a-TiO₂ (4.1 OH/nm²), reaction O-[C4H12NSi]* + MoCl5 → O-MoCl4* + [C4H12NSi]Cl* at a full inhibitor layer of bis(dimethylamino)dimethylsilane (bound by SiMe2(NMe2)2 + H* → SiC4H12N* + C2H7N; 2.0 per nm²), A = 1.46 nm² per cell / HSE06-D3(BJ)//r²SCAN+rVV10 (remark: not checked against measurements; its electronic state is in doubt; one patch of a glass that a learned potential made; the adsorbed precursor is ionized, so this holds only at about one per cell) / activation barrier relative to the adsorbed state 0.82 eV
zircon-type HfSiO₄, oxygen-site carbon (CO) / r²SCAN with HSE06 band edges / highest stable charge state 6 e / q_min (lowest stable charge state) -2 e
restructured bare (010) surface of β-Ga₂O₃ following adsorption of 2.9 molecules of HBr per square nanometer, surface area of 1.37 nm² per cell / r²SCAN+rVV10 / E_vac(modified) − E_vac(unmodified), each relative to the potential deep in the slab -0.09 eV
an isolated pair of neutral Xe and Pt atoms, lowest electronic state found, relative to the separate atoms / scalar-relativistic PBE0 (remark: not checked against measurements; lacks spin-orbit coupling, which matters here) / energy relative to the separated atoms at R = 1.2 Å 139.2 eV / energy relative to the separated atoms at R = 1.3 Å 88.98 eV / energy relative to the separated atoms at R = 1.4 Å 56.94 eV / energy relative to the separated atoms at R = 1.5 Å 36.25 eV / energy relative to the separated atoms at R = 1.6 Å 22.78 eV / energy relative to the separated atoms at R = 1.8 Å 8.241 eV
the reaction N2H4* + Cl* → NH2NH* + HCl* on Mo(111) / rev-vdW-DF2 (remark: this method missed its lab check; freeing the products takes more than this barrier; a reactant or product has no intact minimum) / activation energy relative to the separately adsorbed reactants 1.34 eV
an isolated pair of neutral Li and Pd atoms, lowest electronic state found, classical scattering by the repulsive part of the potential, by centre-of-mass energy / scalar-relativistic r²SCAN (remark: not checked against measurements) / diffusion cross-section Q⁽¹⁾ at E = 100 eV 1.91 Å² / diffusion cross-section Q⁽¹⁾ at E = 300 eV 1.02 Å² / diffusion cross-section Q⁽¹⁾ at E = 1000 eV 0.449 Å² / diffusion cross-section Q⁽¹⁾ at E = 3000 eV 0.179 Å²
cubic BN, nitrogen-site oxygen (ON), net spin moment: 0 μB for charge +1, 1 μB for charge 0 / HISS + one-dimensional multiphonon theory with HSE06 coupling (remark: one charge is never the lowest (negative U); from an extrapolated curve; near or past the s-wave limit, so it only shows fast capture; such values missed their lab check badly, and real capture can be far faster) / electron capture cross section by direct multiphonon emission at 300 K for the defect in charge state +1 2.7e-13 cm²
an interstitial O2 molecule in amorphous In-Ga-Zn oxide (In:Ga:Zn = 1:2:1), at a site beside a void where it rests at charge 0 as a triplet O2 molecule, with O bonded to no metal, and O bonded to no metal / r²SCAN (remark: a learned potential made the glass; not checked against measurements, and a related check on crystals missed; one site in one model) / transition level ε(0/2−) measured down from the CBM 0.21 eV / transition level ε(0/−) measured down from the CBM 0.34 eV / transition level ε(−/2−) measured down from the CBM 0.08 eV
aqueous cleavage of the Si-O bond of Si(OH)2-O in the ring Si(OH)2O(SiH2O) (a cluster model of strained SiO2) by acid hydrolysis with H3O⁺, 3 additional explicit H₂O, etchant at 1 mol L⁻¹, associative reaction path / ωB97M-V/SMD//B3LYP-D4 (remark: this method missed its lab check; probably too high, as the hydronium must stay beside the bond) / overall free-energy barrier ΔG‡ (25 °C, largest climb from the reactants or any earlier minimum) 49.8 kJ mol⁻¹ / base-10 logarithm of the per-bond Eyring rate in s⁻¹ at 25 °C and an etchant concentration of 1 mol L⁻¹ 4.1 / log_10 of the second-order transition-state theory rate constant per bond in M⁻¹ s⁻¹ (25 °C, dilute limit) 4.1
O vacancy with one H inside, in amorphous InHfO (cation ratio In:Hf = 5:1), charge: +1, H–In bonds: 1.86 Å, 2.33 Å, 2.42 Å, H to nearest O: 2.52 Å / r²SCAN (remark: a learned potential made the glass; this method's wavenumbers just missed their lab check) / maximum harmonic vibrational wavenumber of H 1372 cm-1 / q_Bader(H) -0.48 e
cleavage of the GeI₂–F bond in gas-phase GeFI₂ / PBE0-D3(BJ)//ωB97X-D3(BJ) (remark: not checked against measurements) / bond dissociation energy at 0 K 3.40 eV
[In(H₂O)₆]3+ + C₆H₈N₃O₂- = [In(C₆H₈N₃O₂)(H₂O)₃]2+ + 3 H₂O (aqueous), ligand, in any protonation state: L-histidinate / ωB97M-V/SMD//B3LYP-D4 with 12 explicit outer waters (remark: this method missed its lab check; the method's mean absolute error on like measurements is 1.8 log units; a structure keeps a stray imaginary mode) / log10 of the association constant at 25 °C 13.0 / standard-state reaction Gibbs free energy (25 °C) -74.5 kJ mol⁻¹
overlayer of NH₂ on Si-terminated Mo₅Si₃(110), in-plane cell area 1.01 nm² / rev-vdW-DF2 / electron work function at a surface coverage of 8.0 nm⁻² 3.07 eV / layer-averaged Bader charge of the adsorbates at a surface density of 8.0 nm⁻² -0.64 e / electron work function at a surface coverage of 14.9 nm⁻² 2.46 eV / layer-averaged Bader charge of the adsorbates at a surface density of 14.9 nm⁻² -0.69 e
the Σ11 (441)/(-2-25)[1-10] asymmetric tilt grain boundary in fcc Al / r²SCAN + Landauer transport (remark: this method missed its lab check; a lower structure may exist) / area-specific resistance 0.421 fΩ m² / R̄ (incident from (441) grain) 35.8 % / R̄ (incident from (2̄2̄5) grain) 38.4 % / G/A (Landauer) 0.8803 ×10¹⁵ S/m²
zinc blende AlN with Zn on 6.25% of the cation sites and W on 2.08% of the cation sites, stress-free, one quasi-random Al44Zn3WN48 cell / r²SCAN+rVV10 (remark: not checked against measurements) / E − Ewz 28.8 meV per formula unit
H-covered GaP(001)-2×2, reaction SiH4(g) + H* → SiH3* + H2(g) (exchange with a surface group; the molecule's H atom bonds to the surface group's H atom, and the rest of the molecule stays on the surface) at a surface P atom, one H on each dimer, 1.18 nm² cell / r²SCAN+rVV10 / transition-state interatomic distance of the H–H bond made in the reaction 0.91 Å / transition-state interatomic distance of the Si–H bond broken in the reaction 1.84 Å / transition-state interatomic distance of the P–H bond broken in the reaction 1.89 Å / lower bound on the magnitude of the imaginary frequency at the transition state 538 cm-1
B2 RhGa (Pm3̄m, #221), r²SCAN geometry / PBEsol + Boltzmann transport with a constant mean free path (remark: not checked against measurements) / orbital MR (B ⊥ I, Bλ = 100 T nm, three-axis average) 0.47 % / orbital MR (B ⊥ I, Bλ = 1000 T nm, three-axis average) 22 % / orbital Δρ∥/ρ0 averaged over three axes at Bℓ = 100 T·nm 0.049 % / orbital Δρ∥/ρ0 averaged over three axes at Bℓ = 1000 T·nm 1.2 %
Rh_3 cluster on α-cristobalite SiO₂(101) with 4.9 Si-CH₃ groups per nm², putative global minimum, unreacted with the surface / rev-vdW-DF2 (remark: the same calculation in r2SCAN+rVV10 missed its lab check; an atom lies within the surface; rests on an intact structure that is metastable against reacting with the surface) / energy released per atom when isolated adatoms aggregate into the cluster (positive if exothermic) 0.97 eV / energy required to detach a single atom from the cluster onto the bare surface as an isolated adatom 2.02 eV
amorphous InGaZnO4 (cooled at 3 K/ps), O atom (bonded to 1 In, 1 Ga and 1 Zn at 1.87 to 2.06 Å), defect-free, quenched sample 3 / HSE06 on r²SCAN geometries (remark: such values missed their lab check; a learned potential made the glass) / C_Q(¹⁷O) 4.58 MHz
gas-phase dissociative electron attachment e⁻ + TiCpCl2 → TiCpCl + Cl⁻ / CCSD(T)//ωB97X-D3(BJ) (remark: not checked against measurements) / thermodynamic threshold energy at 0 K 1.03 eV
Si₃₂C₁₆O₄₈H₃₂ model of organosilicate glass (SiCOH) in which one bridge in four is CH₂, reaction Si-O + HF → Si-F + H-O of one molecule with one Si-O bond, site selected for a low-lying product state, Si–O distance 1.62 Å, first shell of 4 O for the attacked Si and 2 Si for the leaving O, Si–O–Si = 162° / r²SCAN+rVV10 (remark: this method missed its lab check on reaction energies; the glass is a bond-switching model) / energy of reaction from the separated gas molecule and glass, negative when energetically favored -0.65 eV
H–N pair (neutral atoms, isolated), lowest state identified, negative values mean the nitrogen end is negative / scalar-relativistic r²SCAN / dipole moment μ at an interatomic distance of 0.05 Å -0.07 D / dipole moment μ at an interatomic distance of 0.07 Å -0.14 D / dipole moment μ at an interatomic distance of 0.1 Å -0.31 D / dipole moment μ at an interatomic distance of 0.125 Å -0.46 D / dipole moment μ at an interatomic distance of 0.15 Å -0.62 D / dipole moment μ at an interatomic distance of 0.2 Å -0.91 D
clean (0001) surface of cobalt, O atom (in CO; bonded to C) of the adsorbed product of the step Ru(dmbd)(CO)3 → Ru(dmbd)(CO)2* + CO* (dmbd = 2,3-dimethylbutadiene), 1.19 nm⁻² coverage / r²SCAN on r²SCAN+rVV10 geometries (remark: the product may have lower forms) / Bader charge on O in the ground state -1.10 e / atoms-in-molecules (AIM) charge on O with the core vacancy present and its charge counted -0.73 e / local spin magnetic moment on O in the ground state -0.11 Bohr magnetons / spin magnetic moment localised on the oxygen site with the core-level vacancy present -0.04 Bohr magnetons / adsorbate's uptake of Bader electrons in response to core ionisation (overstates the charge transfer) 0.98
D022 Al3Ti(112) / 7 atomic planes of Ta-terminated rock-salt TaN(111) / D022 Al3Ti(112) junction, films in order from the bottom, supercell of 3/10/3 surface cells, strained ≤ 1.5% to match, close-packed rows of each film at 28° then 28° to those of the film below, no misorientation between the two leads / PBEsol + Landauer transport (remark: the same calculation in r2SCAN missed its lab check on sharp joins of pure metals; an idealized interface) / area-specific resistance 3.08 fΩ m² / average electron reflection coefficient 61.0 % / G/A (Landauer) 0.1980 ×10¹⁵ S/m²
exchange reaction MoF₅(g) + SiH₂Cl₂(g) → MoClF₄(g) + SiH₂ClF(g) / r²SCAN-D4//ωB97X-D3(BJ) (remark: not checked against measurements) / enthalpy change from reactants to products at 298 K -47.6 kJ mol⁻¹
gaseous FeCl2(CO), name: carbonyldichloroiron / binary-encounter-Bethe (BEB) theory on Hartree-Fock orbitals with an ωB97M-V threshold (remark: not checked against measurements; Hartree-Fock's electronic state may differ from DFT's) / maximum total ionisation cross section by electron impact 11.8 Å² / electron impact energy at maximum σ_ion 78 eV
the gas-phase dissociative ionization e⁻ + VOCl2 → VCl2 + O⁺ + 2 e⁻ / ωB97M-V//ωB97X-D3(BJ) (remark: not checked against measurements) / thermodynamic threshold energy at 0 K 19.25 eV
single Al adatom on Si(111), with one CH3 on each top Si atom, unreacted with the surface / r²SCAN+rVV10 (remark: this method missed its lab check) / Eb = E_slab + E_atom − E_slab+atom 0.23 eV
gaseous GaMe(SMe)⁻, anion of: (methanethiolato)(methyl)gallium / ωB97M-V//ωB97X-D3(BJ) / spin multiplicity of the ground state 1
orthorhombic Ni₅Al₃ (Cmmm, #65), substitutional Al on the Ni sublattice paired with a single Ni vacancy, axes labelled so that a is shorter than b / GGA-PBEsol (remark: the same calculation in r2SCAN missed its lab check on diffusion in compounds; a lower path may exist) / migration energy along a 2.26 eV / total activation enthalpy of diffusion along [100], ΔHf + ΔHm, at stoichiometry and 300 °C 3.64 eV / migration energy along a, referenced to the lowest-energy metastable state on the migration path 2.11 eV / migration energy along the b axis 2.26 eV / activation energy Q for diffusion ∥ b, defect formation energy plus migration barrier, stoichiometric compound at 300 °C 3.64 eV / Em (∥ b) from the lowest metastable minimum on the path 2.11 eV
a-Al₂O₃ (7.2 OH/nm²), surface O atom (bonded to H and 2 Al; donating an H bond to Cl; 2.4 Å below the adsorbate-free surface's top heavy atom) beside reacted SiMe3Cl (split into C3H9Si (on O) and Cl (with no bond to the surface)), 0.90 nm⁻² coverage / r²SCAN ΔSCF on r²SCAN+rVV10 geometries (remark: its lab check passed, but had no case like this; one small patch, and a learned potential made the glass; the surface is metastable, as it has a lower form; other products may be lower) / binding energy Eb of the oxygen 1s level with respect to the vacuum level of the surface without adsorbates (calibrated to one measured line) 538.14 eV / ΔEB(O 1s) relative to the substrate line 2.11 eV / initial-state contribution to the substrate-referenced oxygen 1s binding-energy shift 1.53 eV / final-state (screening) contribution to the O 1s binding energy shift from the substrate line 0.58 eV
amorphous In-Ga mixed oxide with a molar In-to-Ga ratio of 1:2, In atom (bonded to 5 O; 3.85 Å from the defect) at an O vacancy (charge +2; the missing O was bonded to 4 Ga; nearest metals Ga at 2.1 Å, Ga at 2.1 Å, Ga at 2.1 Å, Ga at 2.2 Å and Ga at 3.3 Å) / r²SCAN (remark: such values missed their lab check, which had only other elements; a learned potential made the glass) / ¹¹⁵In quadrupolar coupling constant C_Q -213 MHz / quadrupolar asymmetry parameter ηQ 0.34